crystal; space group; case; functional; remark; result
zb-AlN:Mg,W with Mg on 12.5% and W on 4.17% of cation sites; -; unstressed, disorder represented by a single Al40Mg6W2N48 quasirandom cell; r2SCAN; not checked against measurements; total energy difference with respect to the wurtzite phase 53.2 meV per formula unit
gaseous SbH(NEtMe)2; -; name: bis(ethylmethylamido)hydridoantimony; ωB97M-V//ωB97X-D3(BJ); -; ΔE for cation relaxation from the neutral equilibrium structure -0.48 eV
ordinary bond between two Si atoms near the SiO2/Si(001) boundary in model 2; -; 1.9 Å into the Si from interface 1, total charge 0, reaction: Si-Si + HF → Si-F + H-Si; r2SCAN+rVV10; "one path at one site in one model; an end point may not be fully relaxed; not checked against measurements"; backward barrier 2.35 eV
pristine (10-10) face of AlN; -; ordered monolayer of the phosphonic acid C4H11O3P (R-PO(OH)2 → RPO3H* + H*, R = butyl, H* on a surface anion), areal density 2.59 nm⁻², 2-molecule supercell; BEEF-vdW on rev-vdW-DF2 geometries; "not checked against measurements; protons moved, so the layer isn't quite the equation's product"; ΔE_rxn per molecule (vs uncoated surface + gas, negative if favourable) -6.32 eV
amorphous oxide of In and Zn in the atomic ratio 5:1; -; O atom (of those within 4 Å) whose 1s level changes most at an O vacancy (charge 0); LAK with a full core hole on r2SCAN geometries; "such values missed their lab check; a learned potential made the glass; most sites may ionize in a larger cell; some sites aren't minima in HSE06; some sites include a lasting rearrangement of the glass"; "centre of gravity of the oxygen K-edge absorption spectrum in the range 528–548 eV (broadened by 1 eV, calibrated to the experimental ZnO peak), mean for the 3 sites with 2 In and 2 Zn nearest neighbours 538.47 eV; E_centroid (O K-edge XAS, 528–548 eV, 1 eV broadening, calibrated to expt. ZnO peak, avg. of the 4 sites bonded to 3 In) 538.34 eV; centre of gravity of the oxygen K-edge absorption spectrum in the range 528–548 eV (broadened by 1 eV, calibrated to the experimental ZnO peak), mean for the 8 sites with 3 In and 1 Zn nearest neighbours 538.21 eV; E_centroid (O K-edge XAS, 528–548 eV, 1 eV broadening, calibrated to expt. ZnO peak, avg. of the 4 sites bonded to 4 In) 538.07 eV; ΔE_onset at the O K absorption edge (same atom, with defect minus without), mean over 21 sites -0.26 eV; minimum signed shift among 21 sites of the O K-edge NEXAFS onset from that of the same atom in the defect-free cell -0.63 eV"
amorphous oxide of Ga and Zn in the atomic ratio 1:2; -; "O atom (bonded to 1 Ga and 2 Zn; 3.34 Å from the defect) at an O vacancy with one H 4.0 Å away (charge -1; as H on metal; the missing O was bonded to 1 Ga and 2 Zn; the metals nearest to the vacant site are Zn at 1.4 Å, Zn at 1.7 Å, Ga at 2.1 Å, Ga at 3.1 Å and Zn at 3.2 Å)"; HSE06 on r2SCAN geometries; "such values missed their lab check; a learned potential made the glass; metals trap two of the electrons, and in HSE06 such forms are almost never as stable as charge +1"; ¹⁷O quadrupole coupling C_Q (eQV_zz/h) 4.91 MHz
non-crystalline In–Ga–Zn oxide with [In]:[Ga]:[Zn] = 5:1:6; -; "Ga atom (bonded to 5 O; to 4 O without the defect; 2.43 Å from the defect) at interstitial H (charge +1; as a hydroxyl; nearest metals Ga at 2.4 Å, In at 2.6 Å, Zn at 2.9 Å, In at 3.1 Å and In at 3.2 Å)"; HSE06 on r2SCAN geometries; "such values missed their lab check; a learned potential made the glass"; ⁷¹Ga C_Q -20.9 MHz
pentatitanium trisilicide (Ti5Si3); P63/mcm; Cl_{i} diffusion, highest-lying saddle-point configuration for chlorine migration in the [001] direction, 3-fold coordinated by titanium; r2SCAN; -; "lower Cl vibrational frequency ħω normal to the jump path in a rigid host lattice 49 meV; vibrational quantum of Cl for the higher of two modes orthogonal to the reaction coordinate (rigid host) 49 meV"